| crystal | space group | system | method | remark | calculated band gap [eV] | measured |
|---|---|---|---|---|---|---|
| Sb4AlNAs4 | I-4 | -1% uniaxial strain along [110] | HSE06 hybrid DFT | doubtful | 0.28 | - |
| strontium hafnate (SrHfO$_3$) | #161 | on the lattice of SrTiO3 | HSE06 hybrid DFT | - | 6.18 | unstrained SrHfO3 (cubic perovskite, Pm-3m): band gap = 6.1 eV |
| LiAl$_2$TaO$_6$ | #58 | - | HSE06 hybrid DFT | - | 5.27 | - |
| CsRb$_2$AsF$_6$ | #146 | - | r2SCAN meta-GGA | - | 5.31 | - |
| KHClI | #6 | at 2 GPa | HSE06 hybrid DFT | - | 4.56 | - |
| sodium tellurate (Na$_2$TeO$_4$) | #121 | - | r²SCAN0+SOC | - | 5.81 | - |
| Ta$_3$Mn$_3$Ir$_3$Al$_2$Tl | #44 | -1.5% biaxial strain in the (001) plane | HSE06 hybrid DFT | - | 0.98 | - |
| Pd | Fm-3m | -1.5% biaxial strain in the (111) plane | HISS | - | 0.00 | unstrained Pd (Fm-3m): band gap = 0 eV (a metal, no gap) |